Calculated properties

the aqueous conversion of [Bi(C2H7O7P2)(H2O)7]²⁺ (dodecahedral, singlet, ligand bound by 1 phosphoryl O, protonated at alcohol O and phosphoryl O ×3) to [Bi(C2H7O7P2)(H2O)6]²⁺ (square antiprismatic, singlet, ligand bound by 2 phosphoryl O, protonated at alcohol O and phosphoryl O ×3), balanced by liquid water; ligand, in any protonation state: 1-hydroxyethane-1,1-diphosphonate | ωB97M-V/SMD//B3LYP-D4 with no outer waters (remark: not checked against measurements) | standard Gibbs energy change (ΔG°, 25 °C) -11.5 kJ/mol
aqueous conversion of [Ga(C5H7NO4)(H2O)3]⁺ (octahedral, singlet, ligand bound by 1 amine N and 2 carboxyl O) to [Ga(C5H8NO4)(OH)(H2O)2]⁺ (octahedral, singlet, ligand bound by 1 amine N and 2 carboxyl O, protonated at carboxyl O), balanced by liquid water; ligand, in any protonation state: L-glutamate | PBE0-D3(BJ)/SMD//B3LYP-D4 with no outer waters (remark: not checked against measurements) | standard Gibbs energy change (ΔG°, 25 °C) 5.9 kJ/mol
the aqueous conversion of [Ce(C2O4)2(OH)(H2O)2]²⁻ (distorted capped trigonal prismatic, doublet, ligand bound by 4 carboxyl O) to [Ce(C2O4)2(OH)(H2O)]²⁻ (trigonal prismatic, doublet, ligand bound by 4 carboxyl O), balanced by liquid water; ligand, in any protonation state: oxalate | r²SCAN-D4/SMD//B3LYP-D4 with no outer waters (remark: not checked against measurements; Ce's f orbital was held fixed, which can move it by several kJ/mol) | standard Gibbs energy change (ΔG°, 25 °C) -7.1 kJ/mol
aqueous conversion of [Sr(C5H7O2)(OH)(H2O)5] (distorted dodecahedral, singlet, ligand bound by 2 carbonyl O) to [Sr(C5H7O2)(OH)(H2O)4] (capped trigonal prismatic, singlet, ligand bound by 2 carbonyl O), balanced by liquid water; ligand, in any protonation state: acetylacetonate | r²SCAN-D4/SMD//B3LYP-D4 with no outer waters (remark: not checked against measurements) | standard Gibbs energy change (ΔG°, 25 °C) -0.2 kJ/mol
aqueous conversion of [Cd(CH2N5)(OH)(H2O)4] (distorted octahedral, singlet, ligand bound by 1 ring N) to [Cd(CH2N5)(OH)(H2O)3] (trigonal bipyramidal, singlet, ligand bound by 1 ring N), balanced by liquid water; ligand, in any protonation state: 5-aminotetrazolate | LC-ωPBE-D3(BJ)/SMD//B3LYP-D4 with no outer waters (remark: not checked against measurements) | standard Gibbs energy change (ΔG°, 25 °C) -5.3 kJ/mol
aqueous conversion of [Y(C3H2O4)2(H2O)5]⁻ (square antiprismatic, singlet, ligand bound by 3 carboxyl O) to [Y(C3H2O4)2(H2O)4]⁻ (dodecahedral, singlet, ligand bound by 4 carboxyl O), balanced by liquid water; ligand, in any protonation state: malonate | ωB97M-V/SMD//B3LYP-D4 with 12 explicit outer waters and a learned potential's vibrations (remark: not checked against measurements; unsure by about 10 kJ/mol) | standard Gibbs energy change (ΔG°, 25 °C) 4.0 kJ/mol
aqueous conversion of [Ni(C6H4O2)2(H2O)2]²⁻ (octahedral, triplet, ligand bound by 4 phenolic O) to [Ni(C6H4O2)2]²⁻ (square planar, singlet, ligand bound by 4 phenolic O), balanced by liquid water; ligand, in any protonation state: catecholate | ωB97M-V/SMD//B3LYP-D4 with 12 explicit outer waters and a learned potential's vibrations (remark: not checked against measurements; unsure by about 10 kJ/mol) | standard Gibbs energy change (ΔG°, 25 °C) 60.0 kJ/mol
aqueous conversion of [V(C6H4O2)(H2O)4]⁺ (octahedral, triplet, ligand bound by 2 phenolic O) to [V(C6H5O2)(OH)(H2O)4]⁺ (octahedral, triplet, ligand bound by 1 phenolic O, protonated at phenolic O), balanced by liquid water; ligand, in any protonation state: catecholate | r²SCAN-D4/SMD//B3LYP-D4 with no outer waters (remark: not checked against measurements) | standard Gibbs energy change (ΔG°, 25 °C) 25.2 kJ/mol